Computed values

pristine molybdenum (110) substrate, C atom (bonded to 3 H and C) of intact adsorbed Si(nPr)Cl3, at a coverage of 0.89/nm²; r2SCAN on r2SCAN+rVV10 geometries (remark: at best metastable, as a reacted form is lower); net Bader charge of the carbon atom in the ground state 0.02 e; q_Bader(C) with the core hole (hole charge included) -1.12 e; number of electrons gained by the adsorbate on core-hole formation from Bader analysis, which overestimates the charge transfer 0.37
HfO2(001) (monoclinic, clean surface), C atom (in C2H6Al; bonded to 3 H and Al, and to Hf of the surface) of reacted AlMe3 (split into C2H6Al (on Hf and O) and CH3 (on Hf)), at a coverage of 0.95/nm²; r2SCAN on r2SCAN+rVV10 geometries (remark: the surface is metastable, as it has a lower form; other products may be lower); net Bader charge of the carbon atom in the ground state -0.70 e; q_Bader(C) with the core hole (hole charge included) -1.39 e; number of electrons gained by the adsorbate on core-hole formation from Bader analysis, which overestimates the charge transfer 0.21
hydroxylated α-cristobalite SiO2(101) (single silanols, 4.9 OH/nm²), C atom (in a molecule with no bond to the surface; bonded to 3 H and C; C-C 1.52 Å) of intact adsorbed Hf(NEtMe)4, at a coverage of 0.61/nm²; r2SCAN on r2SCAN+rVV10 geometries (remark: at best metastable, as a reacted form is lower); net Bader charge of the carbon atom in the ground state -0.04 e; q_Bader(C) with the core hole (hole charge included) -1.12 e; number of electrons gained by the adsorbate on core-hole formation from Bader analysis, which overestimates the charge transfer 0.06
O(2×2)/Ru(0001) surface with hcp-site O at 1/4 ML coverage, C atom (bonded to 3 H and C) of intact adsorbed acetic acid, at a coverage of 0.99/nm²; r2SCAN on r2SCAN+rVV10 geometries; net Bader charge of the carbon atom in the ground state 0.05 e
clean RuAl(110), C atom (in C10H9Ru; bonded to H, 2 C and Ru; one of 6 alike) of reacted RuCp2 (split into C10H9Ru (on Al and Ru) and H (on Ru)), at a coverage of 1.00/nm²; r2SCAN on r2SCAN+rVV10 geometries (remark: other products may be lower); net Bader charge of the carbon atom in the ground state -0.18 e; q_Bader(C) with the core hole (hole charge included) -1.22 e; number of electrons gained by the adsorbate on core-hole formation from Bader analysis, which overestimates the charge transfer 0.85; spread of the C 1s initial-state shifts across like atoms (highest minus lowest) 0.49 eV
fully oxygen-covered TiN(111), with the O adatoms extending the N sublattice and a third of them carrying H, C atom (bonded to 2 H, C and Ga; one of 3 alike) of intact adsorbed GaEt3, at a coverage of 1.08/nm²; r2SCAN on r2SCAN+rVV10 geometries (remark: an idealized termination; the hole is probably overscreened in this small cell); q_Bader(C) with the core hole (hole charge included) -1.14 e; number of electrons gained by the adsorbate on core-hole formation from Bader analysis, which overestimates the charge transfer 0.22
bare, unpassivated (0001) surface of the α polymorph of Al2O3, C atom (bonded to H, O and 2 C) of intact adsorbed AlMe2(OiPr), at a coverage of 0.73/nm²; r2SCAN on r2SCAN+rVV10 geometries (remark: at best metastable, as a reacted form is lower); net Bader charge of the carbon atom in the ground state 0.52 e; q_Bader(C) with the core hole (hole charge included) -0.56 e; number of electrons gained by the adsorbate on core-hole formation from Bader analysis, which overestimates the charge transfer 0.12
bare a-InGaZnO4, C atom (bonded to 2 H and C, and to O of the surface) of intact adsorbed C2H4, at a coverage of 0.86/nm²; r2SCAN on r2SCAN+rVV10 geometries (remark: one small patch, and a learned potential made the glass; a bond of the surface opens); net Bader charge of the carbon atom in the ground state 0.62 e; q_Bader(C) with the core hole (hole charge included) -0.52 e; number of electrons gained by the adsorbate on core-hole formation from Bader analysis, which overestimates the charge transfer 0.73
4H-SiC in P63mc, interstitial C, 4H polytype, charge -2, on the C site with 4 Si at 1.89 Å, atom: C with 1 C at 1.47 Å and 4 Si at 1.70 to 2.24 Å, part of the defect; DFT (r2SCAN); net Bader charge on C in the ground state -1.92 e